Formula & Symmetry & Method & Remark & Bulk modulus divided by modulus of rigidity & P-wave velocity V$_P$ [km s⁻¹] & Speed of sound (transverse waves) [km s⁻¹] & Average speed of sound [km s⁻¹] & Θ$_D$ [K] & Minimum phonon thermal conductivity [W/(m·K)] \\
\hline
orthorhombic AgMnCrS$_4$ & Imma & DFT-r2SCAN & metallic, and in good metals electrons carry most of the heat & 3.11 & 5.23 & 2.48 & 2.79 & 314 & 0.81 \\
RbLiCl2 & Cmcm & r²SCAN+rVV10 & - & 2.12 & 3.75 & 2.02 & 2.25 & 226 & 0.49 \\